Simulation summary

Task: estimate the HSE06+D3(BJ)//r2SCAN+rVV10 result for a 2-atom Ag cluster on α-cristobalite SiO2(101) with 2.4 OSiMe3 and 2.4 OH per nm² (lowest form found, unreacted with the surface) (remark: the same calculation in r2SCAN+rVV10 missed its lab check; an atom lies within the surface).
Answer: energy gain per atom on clustering of isolated adatoms (positive if clustering is favorable) 0.77 eV, binding energy of one atom to the rest of the adsorbed cluster, relative to an isolated adatom (positive if bound) 1.54 eV and per-atom atomisation energy of the adsorbed cluster into gas-phase atoms, leaving the clean slab 1.24 eV

Task: estimate the r2SCAN+rVV10 result for the etch step (*Si)3CH + I(g) → (*Si)3C• + HI(g) (I• taking H) on 4H-SiC(000-1), with one H on each top C atom (0.98 nm² cell) (remark: this method missed its lab check on barriers; no saddle was found; on the hexagonally stacked one of this polytype's two terraces; semilocal DFT tends to lower or remove radicals' barriers; the gas has taken charge in one state, which semilocal DFT tends to put too low).
Answer: barrier height measured from the adsorbed state 1.66 eV

Task: estimate the rev-vdW-DF2 result for an antiparallel bilayer of GaSe-type AlSe on HfSe2 in AbC AccA stacking (sites lettered from the bottom, anions in capitals, strained to a common lattice) (remark: not checked against measurements; sensitive to the choice of valence shells).
Answer: interlayer spacing d (between the facing atomic planes) 3.148 angstrom

Task: estimate the r2SCAN+rVV10 result for the short-circuited Mo(110)/Pca2_1-HfO2(001)/Mo(110) heterostructure (8 cation planes thick, bcc Mo strained to fit the film, abrupt single-domain model, polarization counted from cubic fluorite, with 1/2 O removed and 1/2 N added for each outermost cation at its top interface, polarized toward the top interface, at the interface that the polarization points toward) (remark: not checked against measurements; the film reconstructed here).
Answer: vertical distance between the outermost film cations and the electrode's surface plane 2.49 angstrom, buckling of the interfacial electrode plane 0.55 angstrom, areal Bader charge density of the nearer half of the electrode 1.73 e/nm², average net Bader charge of the outermost N in the film -1.52 e, average net Bader charge of the outermost O in the film -1.27 e and largest outward offset of the film's N from its terminal cation layer 1.31 angstrom

Task: estimate the RPBE//rev-vdW-DF2 result for the reaction MoH2Cp2* → MoH2(Cp)* + (Cp)* on Si-terminated Mo5Si3(110) (remark: this method puts whole depositions too far uphill).
Answer: reaction energy relative to isolated adsorbed species, without coadsorbate interactions -1.46 eV

Q: What does DFT (r2SCAN) give for a complex of a missing O atom and a P substitutional on Si (VO–PSi) in zircon (ZrSiO4) (ground-state structure at each charge state q) (remark: the spin is unsure; not checked against measurements)?
A: The lowest principal value of the force dipole tensor at defect charge q = -1, Fermi level at the top of the valence band (positive when it dilates the crystal) is -4.7 eV, the intermediate principal value of the elastic dipole tensor (positive = expansive) for charge state -1, Fermi level at the VBM is -1.0 eV and the P_1 in the -1 charge state for E_F = E_v (elastic dipole principal values ordered P_1 ≥ P_2 ≥ P_3, positive for dilatation of the crystal) is 1.3 eV.

Q: What does transition-state theory on RPBE with r2SCAN+rVV10's prefactor give for a single Zn adatom on Au(111) (remark: the same calculation in r2SCAN+rVV10 missed its lab check on barriers; only a scale, as the barrier is under 3 kT)?
A: The jump rate per path along the easiest diffusion direction at 100 °C is 1.8e+11 s⁻¹, the jump rate per path along the easiest diffusion direction at 250 °C is 3.6e+11 s⁻¹ and the jump rate per path along the easiest diffusion direction at 400 °C is 5.3e+11 s⁻¹.

Task: estimate the G0W0@ωB97X-D3(BJ)//ωB97X-D3(BJ) result for gaseous CoFCl (name: chlorofluorocobalt) (remark: not checked against measurements).
Answer: IE of occupied level 1, numbered from the top with degenerate levels merged 11.5 eV, IE of occupied level 2, numbered from the top with degenerate levels merged 11.8 eV, IE of occupied level 3, numbered from the top with degenerate levels merged 12.6 eV, IE of occupied level 4, numbered from the top with degenerate levels merged 12.9 eV, IE of occupied level 5, numbered from the top with degenerate levels merged 13.2 eV and IE of occupied level 6, numbered from the top with degenerate levels merged 13.8 eV

Q: What does HSE06 on r2SCAN geometries give for a Zn atom (bonded to 3 O; to 4 O without the defect; 2.96 Å from the defect) at interstitial H (charge -1; as H on metal; nearest metals Zn at 1.6 Å, Zn at 1.9 Å, In at 2.2 Å, Zn at 3.0 Å and Zn at 3.1 Å) in amorphous In-Zn-O with In:Zn = 1:3 (remark: such values missed their lab check; a learned potential made the glass; usually not the lowest form at this charge)?
A: The ⁶⁷Zn quadrupole coupling C_Q (eQV_zz/h) is 52.0 MHz.

Q: What does hybrid DFT (HSE06) give for Sn on In's site next to a vacancy of Zn in InGaZnO4 in P2/m (with its cations ordered, on the In site with 6 O neighbours at a mean 2.19 Å, net spin 1 μB at charge 0 and 0 μB at charge -1) (remark: one charge is never the lowest (negative U); the carrier changes its orbital on the way; such barriers missed their lab check, and real ones can be far lower)?
A: The classical thermal barrier for electron capture from the 1D configuration-coordinate model, starting charge state 0 is 0.10 eV, the E_b (Marcus), electron capture, q = 0 is 0.24 eV and the activation barrier for capture of a hole at charge -1, Marcus model is 0.02 eV.

Task: estimate the r2SCAN+rVV10 result for a free-standing HfO2 slab (parent phase: polar orthorhombic Pca21, orientation: (010), cation layers: 6) (c as the polar axis, uptake of 2 NH3 per surface in a 26 Å² cell) (remark: not checked against measurements; the bare film is only metastable; sensitive to the arrangement of H).
Answer: shift in bulk-based ionization potential from the bare-slab value (averaged over both surfaces) -3.33 eV

Task: estimate the PBEsol ΔSCF on r2SCAN+rVV10 geometries result for an I atom (in I3Ti; bonded to Ti, and to 3 Mo of the surface; one of 3 alike) of reacted TiI4 (split into I3Ti (on Mo) and I (on Mo)) on Mo(110) (clean surface) (surface coverage 0.89 nm⁻²) (remark: not checked against measurements; other products may be lower).
Answer: core-level I 3d5/2 binding-energy shift (relative to I bonded to Ti in gaseous titanium tetraiodide, after adding the adsorbate-free surface's work function) -0.94 eV